Computed values

## GaAl3P4 (No. 215), Ba_Ga center, alloy with an ordered atomic arrangement
r2SCAN with HSE06 band edges results
remark: this method missed its lab check on levels
zero phonon line (electron capture at charge 0): 1.23 eV
relaxation energy (electron capture at charge 0): 0.30 eV
mean phonon energy (electron capture at charge 0): 25 meV
lower bound on the Huang Rhys factor (electron capture at charge 0): 12.1
classical barrier to nonradiative capture (electron capture at charge 0): 0.72 eV
emission width at 300 K (electron capture at charge 0): 0.30 eV

## Pt(C2H5)F5(ads) → PtF5(ads) + C2H5(ads) on Pt(111)
harmonic transition-state theory on r2SCAN+rVV10//rev-vdW-DF2 results
remark: the same calculation in rev-vdW-DF2 missed its lab check on barriers; only an estimate, as no saddle converged
log10 of the forward rate constant in s⁻¹ (200 °C): -6.0
log10 of the forward rate constant in s⁻¹ (300 °C): -2.8
log10 of the forward rate constant in s⁻¹ (400 °C): -0.5
log10 of the backward rate constant in s⁻¹ (300 °C, per site at unit coverages): -2.6